Ti₃Ta₃Al₂C₄ (space group P3m1, no. 156), Zr_Ti (site 3 of 3), 1 in every 12 substituted
functional: r²SCAN
N(E) within ~0.4 eV of E_F: 0.328 states/eV per atom

TiMoS4 (space group Cm), sheet, 1 layer
functional: PBE+D3(BJ)
ΔH_f: -1.0 eV atom⁻¹

wurtzite AlAs (space group P63mc)
functional: GGA-PBE
theoretical maximum gap around the Fermi energy: 1.744 eV
theoretical energy gap between occupied and unoccupied states: 1.744 eV
experimental value: AlAs (cubic, F-43m): band gap = 2.16 eV (indirect)

CrTiN₂ (space group R3̄m, no. 166), Ta_Ti, 1 in every 7 substituted
functional: r²SCAN
substitution energy E_sub: 1.8 eV

GeSc₂Te₄, nanosheet
functional: GGA-PBE
EA: 4.5 eV

L10 PdPt, V_Pd⁰, 32-atom cell, Pd-rich growth conditions
functional: MACE-MPA-0 (machine-learned potential)
formation energy: 1.1 eV

PbSnSe2 (space group R-3m), (11-20) surface, 8.5 Å film
functional: GGA-PBE
ionization potential (IP): 4.5 eV

MoSe₂, P_Se in a sheet, 7.14% P doping
functional: GGA-PBEsol
EA: 5.2 eV